Computed values

| formula | symmetry | case | method | result |
|---|---|---|---|---|
| Y₃Co₂Ag | P4/mmm | - | r2SCAN | average partial charge on yttrium by Bader partitioning 1.46 e; average partial charge on cobalt by Bader partitioning -1.54 e; average partial charge on silver by Bader partitioning -1.30 e |
| BaNiPuS₄ | P-1 | - | r2SCAN | splitting between the top valence band and the next same-spin band 0.00 eV |
| BaSrGaAl | Amm2 | - | r2SCAN | small-sphere absorption in water over the 400–700 nm range 22 μm²/μm³; small-sphere absorption in water over the 700–1350 nm range 8.2 μm²/μm³ |
| Tl₂HgZnCl₆ | C2/m | - | r2SCAN+rVV10 | energy offset between the first and second valence bands 0.12 eV |
| LaTi₂Pt₂ | I4/mmm | - | r2SCAN | unscreened Drude plasma energy 4.25 eV; smallest principal Drude plasma energy ħω_p 3.72 eV; lowest plasmon energy 12.39 eV; quasi-static Q_LSPR (−ε_1/ε_2) at 633 nm 0.19; percentage of solar radiation absorbed by an opaque slab 45 %; fraction of daylight transmitted by a 10-nm-thick film 27 % |
| RhSi₂O(PO₄)₃ | P321 | - | r2SCAN | electron density-of-states effective mass 30 mₑ; N_C (300 K) 4.1e+21 per cm³; E_CB2 − E_CB1 0.00 eV; hole eff. mass 5.9 mₑ; m_dh* 10 mₑ; hole effective density of states (Nv) at 300 K 8.5e+20 per cm³ |
| L21 Ru₂FeSn | - | Sn-119 Moessbauer spectrometry | r2SCAN | isomer shift (IS) at the Sn site relative to CaSnO₃ or SnO₂ 1.22 mm/s; Mössbauer quadrupole splitting of tin 0.00 mm/s |
| LiV(PO4)F | P-1 | - | HSE06 | theoretical minimum direct band gap 3.40 eV |
| Li₃AgZr₂S₆ | C2/m | - | r2SCAN | average electron effective mass 0.81 mₑ |
| Cu₃In₂(PO₄)₄ | P2₁/c | - | HSE06 | theoretical minimum direct band gap 3.76 eV |
| MnSbS₂ | R-3m | - | r2SCAN | on-site magnetic moment m_Mn 3.77 μ_B; on-site magnetic moment m_Sb 0.04 μ_B; on-site magnetic moment m_S -0.05 μ_B |
| IrPd₂Pt | P4mm | - | r2SCAN | partial DOS of Ir 5d states at E_F per eV and Ir atom 2.07; partial DOS of Pd 4d states at E_F per eV and Pd atom 1.06; partial DOS of Pt 5d states at E_F per eV and Pt atom 1.24 |
| CaW2O6 | C2/m | - | r2SCAN+U | average partial charge on calcium by Bader partitioning 1.68 e; average partial charge on tungsten by Bader partitioning 2.86 e; average partial charge on oxygen by Bader partitioning -1.23 e |
| C₁₅H₁₃N₅O₂ | Pc | - | r2SCAN+rVV10 shifted to the HSE06 gap | n at 589 nm along the indicatrix axis 42° from the crystallographic c axis 1.77; RI at 589 nm (along b) 1.81; n(589 nm) at 25° from the a axis 2.12 |
| Y₂Pt₄AlSn₃ | P-4m2 | Sn-119 Moessbauer spectrometry | r2SCAN | mean IS (vs. CaSnO₃ or SnO₂) 1.43 mm/s |
| CsPbRhF₆ | Imma | - | r2SCAN + SOC | valence-band spin splitting 0.00 meV; valence-band spin-splitting strength α_v 0.00 eV Å; SOC-induced conduction-band spin splitting 0.00 meV; spin-splitting parameter α of the conduction band 0.00 eV Å |